Relaxed structures from a DFT study of Sb on As's site at the As core of the perfect 60° dislocation in GaAs (F-43m)

They can include metastable forms and reference structures, such as a clean host or a free molecule. Learned potentials proposed many of the starting structures, and made any amorphous part.

The defect in the dipole's cell (As287Ga288Sb), relaxed in r2SCAN:
576
Lattice="18.9511 -19.7375 -0.8986 22.6495 19.7375 0.508 0 0 16.0337" pbc="T T T"
As 24.823 -0.433 -0.229
As 23.018 -3.707 0.012
Ga 18.352 -2.878 0.003
Ga 25.323 -2.869 0.014
Ga 23.182 -6.17 0.141
As 16.122 -3.756 0.096
As 20.649 -16.86 0.211
Ga 23.029 -16.023 0.209
As 23.192 -13.556 0.237
As 25.608 -10.27 0.23
Ga 20.929 -9.451 0.222
As 20.876 -6.991 0.163
As 27.958 -6.918 0.206
Ga 16.272 -6.196 0.225
As 30.337 -3.433 0.189
Ga 16.127 -16.036 0.27
As 16.279 -13.582 0.328
Ga 25.555 -12.761 0.252
Ga 18.583 -12.74 0.266
As 18.626 -10.285 0.267
Ga 27.954 -9.437 0.27
Ga 30.299 -5.989 0.272
Ga 14.073 -9.48 0.387
As 14.013 -7.056 0.388
Ga 11.643 -3.014 0.41
As 11.137 -0.639 0.397
As 11.797 -10.309 0.526
Ga 32.875 -2.738 0.495
Ga 9.469 -6.371 0.62
As 7.159 -7.052 0.73
As 40.427 -0.437 0.665
As 33.503 -0.318 0.739
Ga 35.915 0.443 0.695
As 9.475 -3.987 0.789
As 36.465 2.865 0.839
Ga 5.131 -2.853 0.9
Ga 1.2 0.442 1.05
Ga 32.14 3.967 1.01
Ga 34.452 7.027 0.968
As 5.704 -0.438 1.083
Ga 8.127 0.364 1.094
As 29.904 3.109 1.145
As 32.134 6.355 1.063
As 8.822 2.767 1.15
As 11.316 6.008 1.25
Ga 27.562 7.075 1.241
Ga 29.815 10.277 1.165
Ga 11.359 3.457 1.265
Ga 13.652 6.926 1.326
As 13.657 9.448 1.275
As 27.522 9.494 1.259
Ga 16.001 10.273 1.349
Ga 25.325 13.586 1.344
Ga 25.445 3.743 1.412
As 18.404 6.152 1.407
As 25.314 6.188 1.354
Ga 20.709 6.982 1.404
As 20.667 9.443 1.377
Ga 22.97 10.28 1.353
As 23.022 12.736 1.383
As 16.062 12.761 1.354
Ga 18.422 13.556 1.397
As 25.474 16.039 1.435
As 14.445 -0.546 1.54
As 16.251 2.835 1.46
As 23.211 2.861 1.504
Ga 18.553 3.686 1.49
As 18.618 16.02 1.459
Ga 20.992 16.864 1.467
As 21.365 -0.44 1.749
Ga 16.673 0.385 1.665
Ga 23.62 0.423 1.732
As 28.274 -0.357 1.773
As 19.53 -3.716 2.028
Ga 21.803 -2.879 1.988
As 26.606 -3.655 2.063
Ga 14.937 -2.929 2.071
Ga 28.949 -2.769 2.121
Ga 30.27 0.903 2.068
Ga 19.541 -16.022 2.223
Ga 22.042 -12.731 2.241
As 22.095 -10.266 2.229
Ga 24.424 -9.449 2.224
As 17.425 -7.015 2.229
As 24.39 -6.973 2.161
Ga 19.702 -6.171 2.16
Ga 26.717 -6.134 2.186
As 17.204 -16.884 2.26
As 19.713 -13.563 2.263
Ga 15.186 -12.73 2.347
As 29.118 -10.314 2.294
Ga 17.488 -9.461 2.278
As 31.475 -6.884 2.307
As 15.204 -10.295 2.376
Ga 12.872 -6.263 2.411
As 12.753 -3.85 2.393
Ga 10.642 -9.523 2.541
Ga 33.852 -6.121 2.454
As 34.011 -3.637 2.505
As 10.615 -7.124 2.596
Ga 36.447 -2.864 2.569
As 36.971 -0.435 2.687
Ga 39.353 0.421 2.678
Ga 6.071 -6.204 2.759
Ga 8.458 -3.091 2.816
Ga 32.572 0.73 2.787
As 6.154 -3.773 2.862
Ga 35.468 3.781 2.866
As 35.547 6.201 2.95
As 33.175 3.084 2.982
As 9.049 -0.722 3.103
As 2.265 -0.414 3.051
Ga 4.645 0.441 3.082
As 5.206 2.869 3.111
Ga 7.652 3.636 3.146
Ga 30.999 7.115 3.09
As 30.966 9.516 3.148
Ga 28.762 3.905 3.166
As 7.759 6.125 3.165
As 28.72 6.312 3.228
Ga 10.14 6.895 3.233
As 12.667 2.707 3.306
As 24.112 9.457 3.349
Ga 12.487 10.322 3.258
Ga 26.394 10.306 3.28
As 26.423 12.742 3.33
Ga 13.142 0.234 3.42
As 26.599 2.915 3.423
Ga 14.987 3.637 3.421
As 14.878 6.124 3.353
As 21.882 6.161 3.412
Ga 17.205 6.967 3.397
Ga 24.161 7.008 3.362
As 17.178 9.444 3.362
Ga 19.506 10.263 3.381
As 19.567 12.728 3.4
Ga 21.895 13.564 3.397
As 19.765 2.859 3.519
Ga 22.039 3.705 3.492
As 22.082 16.022 3.466
Ga 24.412 16.891 3.452
As 17.899 -0.445 3.717
Ga 20.159 0.412 3.711
Ga 27.044 0.5 3.725
As 24.824 -0.431 3.78
As 23.023 -3.706 4.021
Ga 18.34 -2.879 4.006
Ga 25.326 -2.867 4.024
Ga 23.183 -6.17 4.15
As 16.105 -3.754 4.092
As 20.647 -16.857 4.221
Ga 23.027 -16.02 4.217
As 23.191 -13.553 4.246
As 25.607 -10.265 4.239
Ga 20.931 -9.451 4.231
As 20.878 -6.991 4.172
As 27.959 -6.916 4.215
Ga 16.27 -6.195 4.231
As 30.337 -3.432 4.198
Ga 16.128 -16.037 4.278
As 16.281 -13.582 4.336
Ga 25.552 -12.754 4.261
Ga 18.585 -12.741 4.275
As 18.628 -10.286 4.276
Ga 27.954 -9.434 4.278
Ga 30.3 -5.988 4.28
Ga 14.072 -9.48 4.394
As 14.014 -7.058 4.397
Ga 11.648 -3.016 4.42
As 11.139 -0.641 4.402
As 11.789 -10.291 4.521
Ga 32.875 -2.738 4.503
Ga 9.476 -6.371 4.629
As 7.162 -7.048 4.736
As 40.423 -0.437 4.675
As 33.503 -0.319 4.747
Ga 35.916 0.44 4.704
As 9.476 -3.988 4.761
As 36.468 2.86 4.848
Ga 5.163 -2.855 4.89
Ga 32.141 3.97 5.018
Ga 34.448 7.04 4.97
As 5.706 -0.438 5.086
Ga 8.133 0.336 5.082
Ga 1.195 0.445 5.06
As 8.822 2.751 5.149
As 32.134 6.358 5.07
As 29.904 3.112 5.153
Ga 27.563 7.076 5.25
Ga 29.815 10.281 5.174
Ga 11.357 3.454 5.271
As 11.315 6.006 5.257
Ga 13.651 6.925 5.334
As 13.656 9.447 5.283
As 27.523 9.496 5.268
Ga 25.445 3.745 5.421
As 18.405 6.153 5.415
As 25.315 6.189 5.362
Ga 20.711 6.983 5.412
As 20.668 9.444 5.385
Ga 16 10.272 5.357
Ga 22.972 10.281 5.361
As 23.024 12.738 5.391
As 16.06 12.76 5.363
Ga 18.42 13.556 5.407
Ga 25.328 13.589 5.351
As 25.495 16.041 5.432
As 14.447 -0.543 5.548
As 16.253 2.836 5.469
As 23.211 2.862 5.512
Ga 18.555 3.687 5.498
As 18.61 16.02 5.469
Ga 20.981 16.865 5.477
Ga 16.675 0.387 5.673
Ga 23.62 0.423 5.74
As 21.365 -0.439 5.757
As 28.274 -0.355 5.782
As 19.528 -3.716 6.029
Ga 21.801 -2.879 5.993
As 26.607 -3.654 6.072
Ga 14.938 -2.928 6.077
Ga 28.95 -2.768 6.13
Ga 30.27 0.905 6.075
Ga 19.54 -16.021 6.234
As 22.095 -10.266 6.239
Ga 24.424 -9.448 6.235
As 17.424 -7.014 6.235
As 24.39 -6.973 6.171
Ga 19.702 -6.17 6.167
Ga 26.717 -6.134 6.195
As 17.204 -16.883 6.27
As 19.713 -13.563 6.273
Ga 22.042 -12.731 6.251
As 29.118 -10.312 6.301
Ga 17.488 -9.46 6.284
As 31.475 -6.884 6.316
Ga 15.186 -12.731 6.354
As 15.204 -10.296 6.382
Ga 12.873 -6.265 6.42
As 12.756 -3.852 6.402
Ga 10.642 -9.524 6.547
Ga 33.852 -6.121 6.463
As 34.011 -3.636 6.515
As 10.616 -7.125 6.606
Ga 36.446 -2.864 6.581
As 36.97 -0.435 6.698
Ga 39.353 0.421 6.689
Ga 6.072 -6.204 6.764
Ga 8.459 -3.092 6.789
Ga 32.572 0.73 6.795
As 6.155 -3.773 6.867
Ga 35.468 3.782 6.87
As 35.547 6.202 6.948
As 33.175 3.084 6.989
As 9.048 -0.723 7.106
As 2.268 -0.414 7.056
Ga 4.648 0.441 7.087
As 5.207 2.869 7.116
Ga 7.653 3.635 7.143
Ga 30.998 7.116 7.098
Ga 28.762 3.906 7.175
As 7.759 6.125 7.168
As 28.719 6.312 7.237
Ga 10.139 6.897 7.239
As 30.967 9.517 7.156
As 12.668 2.709 7.312
Ga 12.487 10.323 7.266
Ga 26.394 10.307 7.288
As 26.424 12.742 7.338
Ga 13.145 0.236 7.43
As 26.598 2.916 7.431
Ga 14.989 3.639 7.429
As 14.878 6.125 7.362
As 21.883 6.161 7.42
Ga 17.206 6.968 7.405
Ga 24.161 7.008 7.37
As 17.178 9.445 7.37
As 24.113 9.457 7.357
Ga 19.507 10.264 7.389
As 19.568 12.729 7.407
Ga 21.896 13.564 7.404
Ga 24.415 16.892 7.445
As 19.767 2.86 7.528
Ga 22.04 3.706 7.5
As 22.084 16.023 7.468
As 17.902 -0.444 7.725
Ga 20.16 0.413 7.719
Ga 27.043 0.5 7.733
As 24.823 -0.431 7.788
As 23.018 -3.706 8.029
Ga 18.348 -2.877 8.01
Ga 25.323 -2.867 8.031
As 16.117 -3.754 8.091
As 20.649 -16.859 8.229
Ga 23.029 -16.023 8.226
As 25.608 -10.27 8.248
Ga 20.93 -9.451 8.24
As 20.876 -6.99 8.18
As 27.959 -6.917 8.223
Ga 16.271 -6.195 8.239
Ga 23.182 -6.169 8.158
As 30.337 -3.432 8.207
Ga 16.127 -16.036 8.287
As 16.279 -13.581 8.345
As 23.192 -13.556 8.254
Ga 25.555 -12.761 8.27
Ga 18.583 -12.74 8.284
As 18.626 -10.284 8.285
Ga 27.954 -9.436 8.287
Ga 30.3 -5.989 8.289
Ga 14.074 -9.482 8.401
As 14.014 -7.06 8.406
Ga 11.651 -3.012 8.424
As 11.138 -0.639 8.404
As 11.795 -10.307 8.517
Ga 32.875 -2.737 8.513
Ga 9.471 -6.374 8.637
As 7.159 -7.05 8.743
As 9.478 -3.989 8.734
As 40.427 -0.437 8.683
Ga 35.915 0.443 8.713
As 33.502 -0.318 8.756
Ga 5.138 -2.853 8.883
As 36.465 2.865 8.856
Ga 32.14 3.967 9.025
Ga 34.451 7.028 8.973
As 5.708 -0.439 9.09
Ga 1.199 0.442 9.067
Ga 8.133 0.356 9.077
As 8.825 2.765 9.149
As 32.134 6.355 9.077
As 29.904 3.108 9.16
Ga 29.815 10.278 9.183
Ga 11.36 3.464 9.275
As 11.316 6.012 9.264
Ga 13.653 6.929 9.342
Ga 27.562 7.075 9.259
As 13.657 9.45 9.291
As 27.522 9.495 9.276
Ga 25.445 3.744 9.429
As 18.405 6.155 9.423
As 25.314 6.189 9.37
Ga 20.711 6.983 9.419
As 20.668 9.444 9.393
Ga 16.002 10.274 9.365
Ga 22.971 10.281 9.368
As 23.024 12.737 9.398
As 16.062 12.762 9.372
Ga 18.423 13.557 9.415
Ga 25.327 13.587 9.358
As 25.479 16.039 9.431
As 16.254 2.839 9.476
As 23.21 2.862 9.52
Ga 18.556 3.689 9.506
As 18.618 16.02 9.477
Ga 20.992 16.864 9.486
As 14.451 -0.542 9.556
Ga 16.678 0.39 9.681
Ga 23.619 0.423 9.749
As 21.364 -0.439 9.766
As 28.273 -0.357 9.79
As 19.524 -3.715 10.04
Ga 21.798 -2.879 10.003
As 26.605 -3.655 10.08
Ga 14.957 -2.928 10.074
Ga 28.949 -2.769 10.138
Ga 30.27 0.902 10.085
Ga 19.541 -16.022 10.241
As 22.095 -10.267 10.247
Ga 24.424 -9.45 10.242
As 17.423 -7.013 10.244
As 24.39 -6.974 10.178
Ga 19.701 -6.17 10.176
Ga 26.716 -6.135 10.203
As 17.204 -16.883 10.278
As 19.713 -13.563 10.281
Ga 22.042 -12.732 10.259
As 29.119 -10.314 10.31
Ga 17.486 -9.459 10.294
As 31.475 -6.884 10.324
Ga 15.184 -12.73 10.363
As 15.202 -10.295 10.392
Ga 12.874 -6.27 10.431
As 12.781 -3.854 10.391
Ga 10.649 -9.551 10.541
Ga 33.853 -6.121 10.471
As 34.013 -3.636 10.523
As 10.624 -7.159 10.594
Ga 36.449 -2.863 10.588
Ga 8.422 -3.04 10.711
As 36.971 -0.433 10.705
Ga 39.354 0.421 10.697
Ga 6.078 -6.2 10.771
Ga 32.572 0.731 10.804
As 6.137 -3.763 10.855
Ga 35.467 3.785 10.881
As 33.174 3.085 10.998
As 35.544 6.206 10.961
As 9.063 -0.696 11.095
As 2.272 -0.415 11.065
Ga 4.652 0.438 11.093
As 5.209 2.866 11.125
Ga 30.997 7.11 11.105
Ga 7.657 3.625 11.155
Ga 28.761 3.9 11.182
As 7.761 6.117 11.18
As 28.717 6.307 11.244
Ga 10.14 6.894 11.25
As 30.965 9.51 11.164
As 12.673 2.726 11.316
Ga 12.487 10.322 11.275
Ga 26.393 10.307 11.296
As 26.427 12.744 11.345
Ga 13.152 0.259 11.429
As 26.597 2.913 11.439
Ga 14.993 3.648 11.437
As 14.882 6.132 11.37
As 21.882 6.161 11.429
Ga 17.209 6.972 11.414
Ga 24.16 7.008 11.378
As 17.18 9.448 11.378
As 24.111 9.457 11.365
Ga 19.509 10.266 11.398
As 19.571 12.73 11.416
Ga 21.899 13.565 11.413
As 19.765 2.86 11.536
Ga 22.039 3.705 11.509
As 22.093 16.023 11.48
Ga 24.428 16.89 11.46
As 17.899 -0.444 11.735
Ga 20.158 0.413 11.728
Ga 27.042 0.497 11.741
As 24.822 -0.433 11.796
As 23.018 -3.707 12.037
Ga 18.342 -2.879 12.022
Ga 25.322 -2.869 12.04
As 16.107 -3.751 12.11
As 20.649 -16.86 12.237
Ga 23.03 -16.025 12.234
Ga 20.929 -9.451 12.248
As 20.876 -6.991 12.188
As 27.958 -6.918 12.232
Ga 16.271 -6.192 12.249
Ga 23.182 -6.17 12.167
As 30.337 -3.433 12.214
Ga 16.127 -16.036 12.295
As 23.192 -13.557 12.262
Ga 25.555 -12.762 12.278
Ga 18.583 -12.74 12.292
As 18.626 -10.285 12.292
As 25.608 -10.271 12.256
Ga 27.954 -9.437 12.296
Ga 30.299 -5.989 12.298
As 16.279 -13.581 12.353
Ga 14.071 -9.483 12.412
As 14.015 -7.059 12.417
Ga 11.754 -2.967 12.416
As 11.155 -0.617 12.41
As 11.788 -10.296 12.537
Ga 32.875 -2.737 12.521
Ga 9.471 -6.522 12.643
As 40.428 -0.437 12.691
Ga 35.915 0.443 12.721
As 7.135 -7.086 12.752
Sb 9.46 -4.001 12.803
As 33.503 -0.317 12.764
Ga 5.174 -2.852 12.904
As 36.465 2.865 12.865
Ga 32.14 3.968 13.034
Ga 34.449 7.037 12.987
As 5.713 -0.437 13.101
Ga 8.139 0.328 13.09
Ga 1.201 0.442 13.075
As 32.133 6.356 13.087
As 8.825 2.745 13.165
As 29.904 3.109 13.17
Ga 29.794 10.25 13.191
Ga 11.359 3.455 13.287
As 11.316 6.007 13.274
Ga 27.555 7.06 13.267
As 13.657 9.448 13.3
As 27.505 9.476 13.285
Ga 25.442 3.737 13.438
As 18.405 6.155 13.432
As 25.307 6.18 13.379
Ga 13.652 6.927 13.351
Ga 20.711 6.983 13.429
As 20.669 9.445 13.402
Ga 16.002 10.273 13.374
Ga 22.973 10.282 13.377
As 23.027 12.738 13.407
As 16.062 12.761 13.38
Ga 18.423 13.557 13.423
Ga 25.332 13.589 13.367
As 25.505 16.041 13.447
As 16.252 2.838 13.485
As 23.207 2.857 13.529
Ga 18.555 3.688 13.515
As 18.618 16.021 13.485
Ga 20.992 16.864 13.493
As 14.446 -0.543 13.566
Ga 16.674 0.389 13.691
As 21.363 -0.441 13.774
As 28.274 -0.357 13.799
Ga 23.618 0.42 13.757
As 19.524 -3.716 14.05
Ga 21.798 -2.881 14.011
As 26.605 -3.655 14.088
Ga 14.963 -2.925 14.111
Ga 28.949 -2.769 14.147
Ga 30.27 0.903 14.092
Ga 19.541 -16.022 14.249
Ga 24.424 -9.45 14.25
As 24.39 -6.975 14.186
Ga 19.701 -6.17 14.185
Ga 26.716 -6.135 14.211
As 17.204 -16.883 14.286
As 19.713 -13.564 14.289
Ga 22.042 -12.732 14.267
As 22.095 -10.267 14.254
As 29.118 -10.314 14.319
Ga 17.486 -9.459 14.301
As 17.423 -7.013 14.253
As 31.475 -6.884 14.333
Ga 15.184 -12.73 14.372
As 15.202 -10.296 14.401
Ga 12.871 -6.259 14.433
As 12.78 -3.84 14.429
Ga 33.853 -6.121 14.479
As 34.013 -3.636 14.531
Ga 10.652 -9.553 14.582
As 10.629 -7.161 14.642
Ga 36.449 -2.863 14.595
As 36.971 -0.433 14.713
Ga 39.354 0.421 14.704
Ga 6.072 -6.209 14.786
Ga 32.571 0.73 14.813
As 6.114 -3.773 14.91
Ga 8.389 -3.032 14.948
Ga 35.467 3.785 14.889
As 33.174 3.085 15.007
As 35.544 6.206 14.971
As 2.273 -0.416 15.073
Ga 4.653 0.438 15.106
As 5.209 2.866 15.135
Ga 30.997 7.111 15.116
As 9.035 -0.686 15.152
Ga 7.656 3.625 15.164
Ga 28.761 3.902 15.192
As 7.761 6.117 15.187
As 30.966 9.512 15.172
As 12.666 2.708 15.33
As 28.718 6.308 15.254
Ga 10.14 6.894 15.258
Ga 12.487 10.322 15.283
Ga 26.39 10.304 15.306
Ga 13.14 0.235 15.446
As 26.597 2.913 15.448
Ga 14.987 3.638 15.446
As 14.878 6.125 15.379
As 21.881 6.16 15.438
Ga 17.206 6.967 15.423
Ga 24.159 7.006 15.388
As 17.179 9.445 15.387
As 24.109 9.455 15.375
Ga 19.508 10.264 15.406
As 19.57 12.729 15.424
As 26.422 12.741 15.356
Ga 21.899 13.564 15.421
As 19.765 2.859 15.545
Ga 22.038 3.704 15.517
As 22.094 16.022 15.486
Ga 24.43 16.889 15.466
As 17.9 -0.446 15.743
Ga 20.159 0.412 15.737
Ga 27.043 0.498 15.75
